According to transition-state theory on optB88-vdW//r2SCAN+rVV10, the reaction MoCl5 → MoCl5* (between the inhibitors) at a full inhibitor layer of aniline (bound by aniline → C6H6N* + ½ H2; 3.7 per nm²) on bare Cu(110) slab (10 Pa gas pressure, 1.08 nm² cell) (remark: not checked against measurements; each molecule is taken to wait as the bound ion; from a constrained structure, not a true saddle; the adsorbed precursor is ionized, so this holds only at about one per cell; the top may be a constrained point on the way into the layer; with estimated vibrations) has an Arrhenius E_a of the reaction from the adsorbed state at 400 °C of 0.44 eV, a base-10 logarithm of the unimolecular rate constant from the adsorbed state in s⁻¹ at 400 °C of 8.9 and a lg(r_f / s⁻¹) per site, reverse reaction excluded, T = 400 °C of 4.1.
At the r2SCAN+rVV10 level, the reaction HfCp(NMe2)3 → C11H22HfN3* + H* (by C-H scission; HfCp(NMe2)3 = (cyclopentadienyl)tris(dimethylamido)hafnium) at a full inhibitor layer of benzenethiol (bound by PhSH → C6H5S* + ½ H2; 1.9 per nm²), less one molecule per cell, on bare Ru(0001) (1.57 nm² cell) (remark: an unconfirmed saddle; the inhibitors move aside, over an unknown barrier) shows a C–H distance of the forming or breaking bond in the activated complex of 1.48 angstrom, a H–Ru distance of the forming or breaking bond in the activated complex of 1.68 angstrom and a C–Ru distance of the forming or breaking bond in the activated complex of 2.31 angstrom.
At the HSE06-D3(BJ)//r2SCAN+rVV10 level, the reaction O-H* + HfCl4 → O-HfCl3* + HCl at a full inhibitor layer of butanoic acid (bound by nPrCOOH + OH* → C4H7O2* + H2O; 5.0 per nm²) on amorphous HfO2 with 6.7 OH per nm² (1.19 nm² cell) (remark: not checked against measurements; a lower path may exist; from a constrained structure, not a true saddle; one patch of a glass that a learned potential made) shows a TS energy relative to separated reactants of 2.74 eV, an activation barrier relative to the adsorbed state of 3.29 eV and a ΔE_TS, inhibited minus uninhibited surface, each at its best site of 4.50 eV.
At the transition-state theory on ωB97M-V//r2SCAN+rVV10 level, the reaction [C7H17NO2Si]H* + Ru(EtCp)2 → [C7H17NO2Si]Ru(EtCp)* + EtCpH (Ru(EtCp)2 = bis(ethylcyclopentadienyl)ruthenium) at a full inhibitor layer of (3-aminopropyl)triethoxysilane (bound by APTES + H* → SiC7H18NO2* + C2H6O; 0.7 per nm²) on methylated amorphous SiO2 (a model of SiOCH), with 2.8 Si-CH3 and 1.4 OH per nm² (1.45 nm² cell, gas at 10 Pa) (remark: not checked against measurements; one patch of a glass that a learned potential made; the separated products may be too high; the slab may have a lower form; with estimated vibrations) shows a −k_B d ln k_des/d(1/T) of the gaseous product at 250 °C of 0.66 eV and a common logarithm of k_des in s⁻¹ for the volatile product at 250 °C of 12.8.
At the rev-vdW-DF2//r2SCAN+rVV10 level, bis(acetylacetonato)dioxomolybdenum adsorbed on TiN(111), with a full layer of O in the places of the next N, and H on one O in three (1.62 nm² cell) (remark: not checked against measurements; includes a rearrangement of the surface) shows an adsorption energy for molecular (undissociated) adsorption, negative if favourable of -1.31 eV.
At the rev-vdW-DF2//r2SCAN+rVV10 level, the reaction Zr(NMe2)4 → C8H23N4Zr* + H* (by C-H scission; Zr(NMe2)4 = tetrakis(dimethylamido)zirconium) at a full inhibitor layer of butanethiol (bound by BuSH → C4H9S* + ½ H2; 6.1 per nm²) on bare W(110) slab (1.48 nm² supercell) (remark: not checked against measurements; from a constrained structure, not a true saddle) shows a TS energy relative to separated reactants of 6.92 eV, an activation barrier relative to the adsorbed state of 7.35 eV and a ΔE_TS, inhibited minus uninhibited surface, each at its best site of 10.13 eV.